Computed values

When interstitial Cl in Ga3AlP4 [P-43m] (an ordered alloy) is calculated with DFT-r2SCAN, the shortest Cl–P separation, defect charge +1 is 2.10 Å and the shortest Cl–Al separation, defect charge -1 is 2.23 Å.